Formula & Symmetry & System & Functional & Surface energy [J/m²] \\
\hline
WCoCuAl (110) & P4mm, no. 99 & 5.9 Å film & MACE-MPA-0 (machine-learned potential) & 2.1 \\